DFT results

CaFe2O4-type CaGa2O4, (100)-oriented surface
functional: DFT-r2SCAN
E_surf: 1.30 J/m^2

InTaSe2 (No. 187), (0001)-oriented surface
functional: r2SCAN+rVV10
E_surf: 0.38 J/m^2